* TiPtNiZn (I-4m2): vdW-DF-cx ΔHf -0.67 eV per atom
* CdZn2Se2Te (P3m1): DFT-HSE06 (remark: doubtful: it includes the strain energy of another functional's geometry) ΔHf -0.69 eV per atom
* RuCu4Al5 (P4/mmm): DFT-HSE06 (remark: doubtful: it includes the strain energy of another functional's geometry) ΔHf -0.37 eV per atom
* Ga2AsSb (I-42d): SCAN (remark: doubtful: it includes the strain energy of another functional's geometry) ΔHf -0.25 eV per atom
* K3NbO4 (I4/mmm): DFT-PBEsol ΔHf -1.82 eV per atom
* In3YSb2Te6 (Cm): DFT-HSE06 ΔHf -0.48 eV per atom
* CaMgRh2C2 (Fmmm): MS-PBEl ΔHf 0.16 eV per atom
* BeAg2GeTe4 (I-42m): DFT-PBEsol ΔHf -0.06 eV per atom
* NaGeSb (P3m1): DFT-r2SCAN ΔHf -0.24 eV per atom
* Mg2Pb4S3Se3 (Cm): MACE-MPA-0 (machine-learned potential) ΔHf -0.76 eV per atom
* Al2InGaTe2SeS (Cm): rVV10 ΔHf -0.52 eV per atom
* Cs4KCuO2Se (P4/mmm): DFT-PBEsol ΔHf -1.07 eV per atom
* In3Se2SF3 (R32): r²SCAN+SOC ΔHf -1.46 eV per atom
* Cr3Ge (Pm-3n): SevenNet-l3i5 (machine-learned potential) ΔHf -0.20 eV per atom
* Mo3Ru4Al (Cmmm): AM05 (remark: doubtful: it includes the strain energy of another functional's geometry) ΔHf -0.15 eV per atom
* Al4NP2As (P-4m2): PET-MAD-S 1.6 (machine-learned potential) ΔHf -0.70 eV per atom